{"compound": "unsupported 4-cation-layer slab model of the rutile (P42/mnm) SnO2 (110) surface", "system": "2×1 cell (43 Å²), 1 O on each side, each exchanged for 2 Cl", "method": "r2SCAN+rVV10", "remark": "not checked against measurements", "mean cation Bader charge in cation layer 1 (counted from the surface, mean of both faces) [e]": 2.51, "mean cation Bader charge in cation layer 2 (counted from the surface, mean of both faces) [e]": 2.60}